{"compound": "bare Ru(0001)", "system": "reaction TiBr4 → TiBr4* (between the inhibitors) at a full inhibitor layer of (dimethylamino)trimethylsilane (bound by SiMe3(NMe2) → SiC5H14N* + ½ H2; 1.9 per nm²), 1.57 nm² cell", "method": "optB88-vdW//r²SCAN+rVV10", "remark": "not checked against measurements; the adsorbed precursor is ionized, so this holds only at about one per cell; the inhibitors move aside, over an unknown barrier; the top may be a constrained point on the way into the layer", "activation barrier (from the adsorbed state) [eV]": 0.07}
{"compound": "a-HfO2 (6.7 OH/nm²)", "system": "reaction [C5H7O2]* + Hf(MeCp)2Me2 → Me* + [C5H7O2]Hf(MeCp)2Me* (Hf(MeCp)2Me2 = dimethylbis(methylcyclopentadienyl)hafnium) at a full inhibitor layer of acetylacetone (enol) (bound by Hacac + OH* → C5H7O2* + H2O; 3.3 per nm²), 10 Pa gas pressure, 1.19 nm² cell", "method": "transition-state theory on rev-vdW-DF2//r²SCAN+rVV10", "remark": "not checked against measurements; from a constrained structure, not a true saddle; one patch of a glass that a learned potential made; with estimated vibrations", "Arrhenius activation energy of the reaction from the adsorbed state (250 °C) [eV]": 2.97, "log10 of the rate constant of the reaction from the adsorbed state in s⁻¹ (250 °C)": -17.3, "log10 of the reaction probability per collision (250 °C)": -30.7}